First-principles data

1. single N atom on freestanding graphene with one O-substituted nanopore (six-carbon ring removed, all 6 rim C atoms replaced): r2SCAN+rVV10 (remark: barely checked against measurements; bonds of the sheet break open; new bonds form within the sheet) E_ads(½ N2) at the deepest site 1.78 eV, energy of the most stable site referenced to the pristine-sheet adatom -2.54 eV